According to r2SCAN+rVV10, AlMe2Cl adsorbed on bare zinc-blende ZnS(110) (associative (non-dissociative) adsorption at 0.82 nm⁻²) (remark: this method missed its lab check) has an adsorption energy (against half a free [AlMe2Cl]2 molecule) of -0.89 eV. At the RPBE-D3//r2SCAN+rVV10 level, AlMe2Cl adsorbed on GaN(10-10), with one NH2 on each top Ga and one H on each top N (associative (non-dissociative) adsorption at 1.01 nm⁻²) (remark: not checked against measurements) shows an adsorption energy (against half a free [AlMe2Cl]2 molecule) of -1.22 eV. According to HSE06-D3(BJ) on r2SCAN+rVV10 geometries, one H2O molecule on free-standing monolayer h-BN with a divacancy (remark: r2SCAN+rVV10 missed its lab check on the few such cases measured; the molecule can also react with the sheet) has an adsorption energy (in its physisorption well, negative if bound) of -0.198 eV. At the r2SCAN+rVV10 level, AlMe3 adsorbed on Si(111), with one OH on each top Si atom (associative (non-dissociative) adsorption at 0.87 nm⁻²) (remark: not checked against measurements; an idealized termination) shows an adsorption energy (against half a free Al2Me6 molecule) of -0.61 eV. At the HSE06-D3(BJ)//r2SCAN+rVV10 level, the reaction GaCH3(g) → GaCH3* (adsorption of a growth species) on clean (110) face of AlAs (1.36 nm² simulation cell) (remark: not checked against measurements) shows an adsorption energy (negative if bound) of -2.00 eV. At the r2SCAN+rVV10 level, the reaction GaCl(g) → GaCl* (adsorption of a growth species) on bare Ge(001)-2×1 surface (2.56 nm² simulation cell) (remark: not checked against measurements) shows an adsorption energy (negative if bound) of -1.49 eV. According to HSE06-D3//r2SCAN+rVV10, AlMe3 adsorbed on hydroxylated α-Al2O3(1-102), with 4.1 terminal OH and 4.1 bridging OH per nm² (coverage 0.82 per nm², intact) (remark: not checked against measurements; at best metastable, as a reacted form is lower in r2SCAN+rVV10) has an adsorption energy (against half a free Al2Me6 molecule) of -1.42 eV. According to r2SCAN+rVV10, the reaction Sb2(g) → Sb2* (adsorption of a growth species) on clean Si(001)-(2×1) surface with Ge as the topmost atomic layer (2.36 nm² simulation cell) (remark: not checked against measurements) has an adsorption energy (negative if bound) of -3.69 eV. According to r2SCAN+rVV10 on rescaled rev-vdW-DF2 geometries, atomic S on the Mo(110) surface (1.8 S atoms/nm², most stable site) (remark: the same calculation in rev-vdW-DF2 missed its lab check on pure metals) has an adsorption energy (S taken from gaseous H2S minus H2, negative if exothermic) of -3.24 eV. At the rev-vdW-DF2//r2SCAN+rVV10 level, AlCl3 adsorbed on F-bearing α-quartz SiO2(0001) (9.7 F per nm²) (molecular adsorption, coverage 0.70 nm⁻²) (remark: not checked against measurements) shows an adsorption energy (against half a free Al2Cl6 molecule) of 0.12 eV. According to RPBE-D3(0) on r2SCAN+rVV10 geometries, one Ar atom on free-standing graphene with a six-atom hole (one ring) whose 6 rim atoms are replaced by N (remark: r2SCAN+rVV10 missed its lab check on the few such cases measured) has an adsorption energy (in its physisorption well, negative if bound) of -0.115 eV. At the r2SCAN+rVV10 on rescaled rev-vdW-DF2 geometries level, atomic Cl on the Si-terminated tetragonal WSi2(112) surface (chlorine coverage of 1.2 nm⁻², most stable position) (remark: the same calculation in rev-vdW-DF2 missed its lab check on pure metals) shows an adsorption energy (Cl taken from gaseous HCl minus ½ H2, negative if exothermic) of -1.70 eV. According to RPBE//r2SCAN+rVV10, the reaction GaCH3(g) → GaCH3* (adsorption of a growth species) on H/InN(0001) (H-covered to 0.75 monolayer, 1.30 nm² periodic surface cell) (remark: not checked against measurements) has an adsorption energy (negative if bound) of -1.65 eV. According to HSE06-D3(BJ) on r2SCAN+rVV10 geometries, one Ne atom on free-standing monolayer 1H-WS2 with two S vacancies, one in each face and as close as they can be (remark: r2SCAN+rVV10 missed its lab check on the few such cases measured) has an adsorption energy (in its physisorption well, negative if bound) of -0.053 eV. According to BEEF-vdW on rescaled rev-vdW-DF2 geometries, the Si adatom on Ru(0001) (silicon coverage of 1.7 nm⁻², most stable position) (remark: the same calculation in rev-vdW-DF2 missed its lab check on pure metals) has an adsorption energy (Si taken from solid Si, negative if exothermic) of -0.86 eV. At the RPBE//r2SCAN+rVV10 level, the reaction GaCl(g) → GaCl* (adsorption of a growth species) on 2×2-reconstructed GaP(001) covered with adsorbed hydrogen (one H on each dimer, 1.18 nm² cell) (remark: not checked against measurements) shows an adsorption energy (negative if bound) of -0.06 eV.